Calculated properties

Ca2ZnSbP (P21/m, No. 11) by r2SCAN+rVV10 shifted to the HSE06 gap => long-wavelength limit of the optical refractive index n∞ 3.05, high-frequency dielectric constant ε∞ 9.30, n(589 nm) 4.06, optical birefringence (λ → ∞) 0.395, birefringence value (Δn) at λ = 589 nm 0.791, threshold energy for direct absorption of 1 per micrometer 1.98 eV
KRhO2 (P63/mmc, No. 194) by r2SCAN shifted to the HSE06 gap => long-wavelength limit of the optical refractive index n∞ 2.29, high-frequency dielectric constant ε∞ 5.25, n(589 nm) 2.39, optical birefringence (λ → ∞) 0.338, birefringence value (Δn) at λ = 589 nm 0.411, Abbe's number 16
RbLuCdSe3 (Cmcm, No. 63) by r2SCAN+rVV10 shifted to the HSE06 gap => long-wavelength limit of the optical refractive index n∞ 2.34, high-frequency dielectric constant ε∞ 5.45, n(589 nm) 2.48, optical birefringence (λ → ∞) 0.139, birefringence value (Δn) at λ = 589 nm 0.177, Abbe's number 12
TaON (I41md, No. 109) by r2SCAN shifted to the HSE06 gap => long-wavelength limit of the optical refractive index n∞ 2.49, high-frequency dielectric constant ε∞ 6.19, n(589 nm) 2.62, optical birefringence (λ → ∞) 0.012, birefringence value (Δn) at λ = 589 nm 0.027, Abbe's number 14
Cd2Ge2AsP3 (C2, No. 5) by r2SCAN shifted to the HSE06 gap => long-wavelength limit of the optical refractive index n∞ 3.27, high-frequency dielectric constant ε∞ 10.7, n(589 nm) 3.98, optical birefringence (λ → ∞) 0.026, birefringence value (Δn) at λ = 589 nm 0.076, threshold energy for direct absorption of 1 per micrometer 1.57 eV
TlMnBr6 (C2/m, No. 12) by r2SCAN+U+rVV10 shifted to the HSE06 gap => long-wavelength limit of the optical refractive index n∞ 2.58, high-frequency dielectric constant ε∞ 6.66, n(589 nm) 2.62, optical birefringence (λ → ∞) 0.249, birefringence value (Δn) at λ = 589 nm 1.111, threshold energy for direct absorption of 1 per micrometer 1.27 eV
GdFeO3 (Pnma, No. 62) by r2SCAN+U shifted to the HSE06 gap => long-wavelength limit of the optical refractive index n∞ 2.23, high-frequency dielectric constant ε∞ 4.95, n(589 nm) 2.31, optical birefringence (λ → ∞) 0.038, birefringence value (Δn) at λ = 589 nm 0.045, Abbe's number 19
K3Bi2TiTe6 (C2/m) by r2SCAN+rVV10 shifted to the HSE06 gap => long-wavelength limit of the optical refractive index n∞ 2.97, high-frequency dielectric constant ε∞ 8.81, n(589 nm) 3.24, optical birefringence (λ → ∞) 0.575, birefringence value (Δn) at λ = 589 nm 0.719, threshold energy for direct absorption of 1 per micrometer 1.64 eV
CrO3 (Ama2) by r2SCAN+rVV10 shifted to the HSE06 gap => long-wavelength limit of the optical refractive index n∞ 2.21, high-frequency dielectric constant ε∞ 4.88, n(589 nm) 2.33, optical birefringence (λ → ∞) 0.142, birefringence value (Δn) at λ = 589 nm 0.127, Abbe's number 13; vs experiment: CrO3 (Ama2): refractive index 1.722 (film, at 248 nm)
Ba2La2CoTe2O12 (R-3, No. 148) by r2SCAN+U shifted to the HSE06 gap => long-wavelength limit of the optical refractive index n∞ 2.00, high-frequency dielectric constant ε∞ 4.00, n(589 nm) 2.04, optical birefringence (λ → ∞) 0.047, birefringence value (Δn) at λ = 589 nm 0.051, Abbe's number 37
C32H28Cu2N4O12 (P-1, No. 2) by r2SCAN+rVV10 shifted to the HSE06 gap => long-wavelength limit of the optical refractive index n∞ 1.71, high-frequency dielectric constant ε∞ 2.91, n(589 nm) 1.73, optical birefringence (λ → ∞) 0.179, birefringence value (Δn) at λ = 589 nm 0.197, Abbe's number 35
(NH4)2NbOF5 (C2/c, No. 15) by r2SCAN+rVV10 shifted to the HSE06 gap => long-wavelength limit of the optical refractive index n∞ 1.57, high-frequency dielectric constant ε∞ 2.48, n(589 nm) 1.59, optical birefringence (λ → ∞) 0.129, birefringence value (Δn) at λ = 589 nm 0.138, Abbe's number 57
NaAg2InCl6 (R3, No. 146) by r2SCAN+rVV10 shifted to the HSE06 gap => long-wavelength limit of the optical refractive index n∞ 1.85, high-frequency dielectric constant ε∞ 3.41, n(589 nm) 1.88, optical birefringence (λ → ∞) 0.026, birefringence value (Δn) at λ = 589 nm 0.029, Abbe's number 31
Rb2CeCu3F12 (Cm, No. 8) by r2SCAN shifted to the HSE06 gap => long-wavelength limit of the optical refractive index n∞ 1.57, high-frequency dielectric constant ε∞ 2.46, n(589 nm) 1.61, optical birefringence (λ → ∞) 0.055, birefringence value (Δn) at λ = 589 nm 0.043, Abbe's number 14
Ca2FeN2 (C2/m, No. 12) by r2SCAN shifted to the HSE06 gap => long-wavelength limit of the optical refractive index n∞ 2.70, high-frequency dielectric constant ε∞ 7.30, n(589 nm) 3.43, optical birefringence (λ → ∞) 0.300, birefringence value (Δn) at λ = 589 nm 0.285, threshold energy for direct absorption of 1 per micrometer 1.77 eV
Cs2PtBr2F4 (I4/mmm, No. 139) by r2SCAN+rVV10 shifted to the HSE06 gap => long-wavelength limit of the optical refractive index n∞ 1.90, high-frequency dielectric constant ε∞ 3.60, n(589 nm) 2.00, optical birefringence (λ → ∞) 0.489, birefringence value (Δn) at λ = 589 nm 0.664, threshold energy for direct absorption of 1 per micrometer 3.61 eV
BiInGeO5 (C2/c, No. 15) by r2SCAN shifted to the HSE06 gap => long-wavelength limit of the optical refractive index n∞ 2.09, high-frequency dielectric constant ε∞ 4.37, n(589 nm) 2.15, optical birefringence (λ → ∞) 0.046, birefringence value (Δn) at λ = 589 nm 0.045, Abbe's number 24
Ba2CaGa2P4 (C2/m, No. 12) by r2SCAN+rVV10 shifted to the HSE06 gap => long-wavelength limit of the optical refractive index n∞ 3.08, high-frequency dielectric constant ε∞ 9.47, n(589 nm) 3.55, optical birefringence (λ → ∞) 0.142, birefringence value (Δn) at λ = 589 nm 0.367, threshold energy for direct absorption of 1 per micrometer 0.98 eV
KSmIn2Br6 (R3, No. 146) by r2SCAN+rVV10 shifted to the HSE06 gap => long-wavelength limit of the optical refractive index n∞ 1.97, high-frequency dielectric constant ε∞ 3.86, n(589 nm) 2.05, optical birefringence (λ → ∞) 0.037, birefringence value (Δn) at λ = 589 nm 0.045, Abbe's number 16
YScNi2Sb2 (Pm) by r2SCAN shifted to the HSE06 gap => long-wavelength limit of the optical refractive index n∞ 4.12, high-frequency dielectric constant ε∞ 17.0, n(589 nm) 4.35, optical birefringence (λ → ∞) 0.021, birefringence value (Δn) at λ = 589 nm 0.034, threshold energy for direct absorption of 1 per micrometer 1.29 eV
Y4Bi2S9 (P-3c1, No. 165) by r2SCAN+rVV10 shifted to the HSE06 gap => long-wavelength limit of the optical refractive index n∞ 2.69, high-frequency dielectric constant ε∞ 7.22, n(589 nm) 2.94, optical birefringence (λ → ∞) 0.052, birefringence value (Δn) at λ = 589 nm 0.050, Abbe's number 7.9
IrSi3P3 (P21, No. 4) by r2SCAN shifted to the HSE06 gap => long-wavelength limit of the optical refractive index n∞ 3.59, high-frequency dielectric constant ε∞ 12.9, n(589 nm) 4.15, optical birefringence (λ → ∞) 0.062, birefringence value (Δn) at λ = 589 nm 0.141, threshold energy for direct absorption of 1 per micrometer 2.33 eV
AcCoN3 (C2/m, No. 12) by r2SCAN shifted to the HSE06 gap => long-wavelength limit of the optical refractive index n∞ 2.93, high-frequency dielectric constant ε∞ 8.59, n(589 nm) 3.25, optical birefringence (λ → ∞) 1.271, birefringence value (Δn) at λ = 589 nm 2.258, threshold energy for direct absorption of 1 per micrometer 1.81 eV
KCuPdO2 (Imma) by r2SCAN shifted to the HSE06 gap => long-wavelength limit of the optical refractive index n∞ 2.18, high-frequency dielectric constant ε∞ 4.77, n(589 nm) 2.33, optical birefringence (λ → ∞) 0.087, birefringence value (Δn) at λ = 589 nm 0.121, Abbe's number 9.3
C19H11Cl2MnN3 (P-1, No. 2) by r2SCAN+rVV10 shifted to the HSE06 gap => long-wavelength limit of the optical refractive index n∞ 1.93, high-frequency dielectric constant ε∞ 3.73, n(589 nm) 2.03, optical birefringence (λ → ∞) 0.584, birefringence value (Δn) at λ = 589 nm 0.701, threshold energy for direct absorption of 1 per micrometer 3.14 eV
La2CuScTe5 (Cmc21, No. 36) by r2SCAN+rVV10 shifted to the HSE06 gap => long-wavelength limit of the optical refractive index n∞ 3.46, high-frequency dielectric constant ε∞ 12.0, n(589 nm) 4.08, optical birefringence (λ → ∞) 0.028, birefringence value (Δn) at λ = 589 nm 0.499, threshold energy for direct absorption of 1 per micrometer 0.99 eV
C10H12AgN3O6 (P-1, No. 2) by r2SCAN+rVV10 shifted to the HSE06 gap => long-wavelength limit of the optical refractive index n∞ 1.77, high-frequency dielectric constant ε∞ 3.12, n(589 nm) 1.81, optical birefringence (λ → ∞) 0.305, birefringence value (Δn) at λ = 589 nm 0.335, Abbe's number 23
LiPbCeBr6 (P-31c, No. 163) by r2SCAN+U shifted to the HSE06 gap => long-wavelength limit of the optical refractive index n∞ 1.84, high-frequency dielectric constant ε∞ 3.39, n(589 nm) 1.88, optical birefringence (λ → ∞) 0.014, birefringence value (Δn) at λ = 589 nm 0.014, Abbe's number 34
CuAu-I In0.5Al0.5As by r2SCAN+rVV10 shifted to the HSE06 gap => long-wavelength limit of the optical refractive index n∞ 3.07, high-frequency dielectric constant ε∞ 9.42, n(589 nm) 3.50, optical birefringence (λ → ∞) 0.013, birefringence value (Δn) at λ = 589 nm 0.085, threshold energy for direct absorption of 1 per micrometer 1.60 eV
CsTbTe4 (P4/nbm, No. 125) by r2SCAN+rVV10 shifted to the HSE06 gap => long-wavelength limit of the optical refractive index n∞ 2.97, high-frequency dielectric constant ε∞ 8.79, n(589 nm) 3.97, optical birefringence (λ → ∞) 0.819, birefringence value (Δn) at λ = 589 nm 1.866, threshold energy for direct absorption of 1 per micrometer 1.94 eV
K2MgGeTe4 (I-42m, No. 121) by r2SCAN+rVV10 shifted to the HSE06 gap => long-wavelength limit of the optical refractive index n∞ 2.55, high-frequency dielectric constant ε∞ 6.52, n(589 nm) 2.94, optical birefringence (λ → ∞) 0.222, birefringence value (Δn) at λ = 589 nm 0.316, threshold energy for direct absorption of 1 per micrometer 2.18 eV
NaLa(NH2)4 (Cc, No. 9) by r2SCAN shifted to the HSE06 gap => long-wavelength limit of the optical refractive index n∞ 1.70, high-frequency dielectric constant ε∞ 2.88, n(589 nm) 1.73, optical birefringence (λ → ∞) 0.022, birefringence value (Δn) at λ = 589 nm 0.028, Abbe's number 32